Task: estimate the rev-vdW-DF2 result for CHOH on the (100) surface of iridium.
Answer: shortest bond from adsorbate C to surface Ir 2.11 Å, C-H bond length within the adsorbate 1.10 Å, C-O bond length within the adsorbate 1.35 Å and O-H bond length within the adsorbate 0.99 Å

Task: estimate the rev-vdW-DF2 result for the band of the skeletal bend at CH bonded to two C and Ru (mixed with the antisymmetric Ru-C stretch of CH bonded to two C and Ru; the higher in wavenumber of 2 such; one mode per cell) at the reacting site after the step Ru(chd)(CO)3 → Ru(chd)(CO)2* + CO (chd = 1,3-cyclohexadiene) on SiO2(101) (α-cristobalite, 4.9 single silanols/nm²) (A_cell = 1.6 nm²) (remark: not checked against measurements; the product may have lower forms).
Answer: infrared intensity (per cell, field normal to the surface) 0.2 km/mol